DFT results

When an I atom (bonded to Si, and to Si and Co of the surface; one of 2 alike) of intact adsorbed SiI4 on bare CoSi2(111), ending in a Si-Co-Si trilayer (coverage 0.91 per nm²) is calculated with PBEsol ΔSCF on r2SCAN+rVV10 geometries (remark: its lab check passed, but had no case like this; at best metastable, as a reacted form is lower), the I 3d5/2 binding energy (referenced to the Fermi level, calibrated to one measured line) is 619.81 eV.
When an I atom (bonded to Ge of the surface) of reacted SiH2I2 (split into ClH2ISi (with Cl from the slab, with no bond to the surface) and I (on Ge)) on Si0.5Ge0.5(100)-(2×1), with one Cl on each dimer atom (coverage 0.82 per nm²) is calculated with HSE06 ΔSCF on r2SCAN+rVV10 geometries (remark: its lab check passed, but had no case like this; one random arrangement of the alloy; other products may be lower), the binding energy Eb of the iodine 3d5/2 level with respect to the vacuum level of the surface without adsorbates (calibrated to one measured line) is 624.99 eV.
We ran r2SCAN ΔSCF on r2SCAN+rVV10 geometries on an I atom (bonded to B; one of 3 alike) of intact adsorbed BI3 on hydroxylated α-cristobalite SiO₂(101) (single silanols, 4.9 OH/nm²) (coverage = 0.61/nm2) (remark: its lab check passed, but had no case like this) and found that its binding energy Eb of the iodine 3d5/2 level with respect to the vacuum level of the surface without adsorbates (calibrated to one measured line) is 625.58 eV.
When an I atom (bonded to Ti, and to Ni of the surface; one of 2 alike) of intact adsorbed TiI4 on pristine NiSi(010) in the Pnma setting with b as the smallest lattice parameter (coverage = 0.89/nm2) is calculated with r2SCAN ΔSCF on r2SCAN+rVV10 geometries (remark: its lab check passed, but had no case like this; the thin slab distorts; the surface is metastable, as it has a lower form; partly dissociated, with a bond stretched by over 18%; at best metastable, as a reacted form is lower), the I 3d5/2 binding energy (referenced to the Fermi level, calibrated to one measured line) is 619.08 eV.
We ran PBEsol ΔSCF on r2SCAN+rVV10 geometries on an I atom (bonded to Hf, and to Ge of the surface; I-Hf 2.86 Å, I-surface Ge 2.92 Å; one of 2 alike) of intact adsorbed HfI4 on bare Ge(100) p(2×2) surface with tilted dimers (coverage = 0.78/nm2) (remark: its lab check passed, but had no case like this) and found that its binding energy Eb of the iodine 3d5/2 level with respect to the vacuum level of the surface without adsorbates (calibrated to one measured line) is 624.70 eV.
We ran r2SCAN ΔSCF on r2SCAN+rVV10 geometries on an I atom (in H2ISi; bonded to Si, and to In of the surface) of reacted SiH2I2 (split into H2ISi (on In and P) and I (on In)) on clean InP(110) (coverage = 0.68/nm2) (remark: its lab check passed, but had no case like this; other products may be lower) and found that its binding energy Eb of the iodine 3d5/2 level with respect to the vacuum level of the surface without adsorbates (calibrated to one measured line) is 625.49 eV.